Computed values

Crystal, Functional, Remark, Static dielectric constant
amorphous GeSiS (atomic ratio Ge:Si:S = 28:39:33), r2SCAN, a learned potential made the glass, 12.510